When the initial uptake of tricarbonyl(cycloheptatriene)molybdenum after the inhibitor acetylacetone (enol) (100 Pa; a layer with a one-molecule gap in each cell wherever it stays) on Mo(110) (bare) against a-Si₃N₄ terminated by NH₂ at 4.3 per nm² and NH at 4.3 per nm² (P_prec = 10 Pa) is calculated with transition-state theory on rev-vdW-DF2//r2SCAN+rVV10 (no better than guessing on published processes) (remark: this method missed its lab check on sticking probabilities; first steps on ideal surfaces, not a film's selectivity; one patch of a glass that a learned potential made; the limits are for a further step that takes 1 s or no time; the slab has a lower form; this approach missed its lab check on selectivity; uptake on Mo(110) is rough), the lower limit of log10 of the uptake rate on Mo(110) over that on Si3N4 (150 °C) is 4.1, the lower limit of log10 of the uptake rate on Mo(110) over that on Si3N4 (250 °C) is 0.4, the lower limit of log10 of the uptake rate on Mo(110) over that on Si3N4 (350 °C) is -2.1, the upper limit of log10 of the uptake rate on Mo(110) over that on Si3N4 (150 °C) is 15.4, the upper limit of log10 of the uptake rate on Mo(110) over that on Si3N4 (250 °C) is 13.2 and the upper limit of log10 of the uptake rate on Mo(110) over that on Si3N4 (350 °C) is 11.0.